compound  system  theory  closest O···Ti contact, O of the molecule to Ti of the surface [Å]  closest H···N contact, H of the molecule to N of the surface [Å]  max. Δd/d$_{0}$ of the molecule's O-H bonds on adsorption [%]  q$_{Bader}$ of the adsorbed molecule [e]
bare TiN(100) surface  HCOOH adsorbed, 1.16 nm² cell  r²SCAN+rVV10  2.18  1.50  12  -0.13